Computed values

With RPBE ΔSCF on r2SCAN+rVV10 geometries, we obtain for an N atom (in C9H17N2Zr; bonded to 2 C and Zr, and to Ti of the surface) of reacted ZrCp(NMe2)3 (split into C9H17N2Zr (on Si and Ti) and C2H6N (on Ti)) on pristine (001) facet of C54-type TiSi2 (adsorption density 0.64 nm⁻²) (remark: its lab check passed, but had no case like this; the thin slab distorts; the surface is metastable, as it has a lower form; other products may be lower) a N 1s core-level binding energy relative to E_F (calibrated against one experimental peak) of 398.37 eV.
With r2SCAN, we obtain for a cadmium atom occupying a nitrogen lattice site in hexagonal Ta5N6 (No. 193) (remark: not checked against measurements; the ideal crystal is unstable in this method) a Cd impurity formation energy, referenced to bulk Cd and N2 of 5.33 eV.
With HSE06, we obtain for a V_O complex with 2 N replacing 2 neighboring O, near the a-HfO2/a-In2O3 interface (z = 2.0 Å into amorphous HfO2, with z = 0 at interface 1) (remark: one site in one model; one charge is only metastable; a nearby site is lower; a lower state of another sort isn't counted; includes a wider rearrangement of the stack; an unsure charge correction; this method missed its lab check) a defect level (+5/+4) above E_V of a-In2O3 of 2.14 eV.
With rev-vdW-DF2, we obtain for atomic chlorine incorporated interstitially just below the Sc-terminated (010) facet of ScSi (axes c < a < b, 1.7 Cl atoms/nm², most stable site 2.15–4.3 Å below the surface) (remark: this method missed its lab check on pure metals; metastable, as a structure with a displaced host atom lies over 1 eV lower) a solution energy E_sol of Cl relative to HCl(g) − ½ H2(g) (E_sol < 0 exothermic) of 1.69 eV and a ΔE vs. Cl(ads) of 4.17 eV.